Simulation summary

(112̄0) Zn₄MgS₅ surface (R3m, rhombohedral), 5.8-Å-thick slab
functional: PBE
valence band maximum below the vacuum level: 6.1 eV

WSTe (P6₃mc, hexagonal), nanosheet, number of layers: 2
functional: WC
remark: doubtful
valence band maximum below the vacuum level: 3.2 eV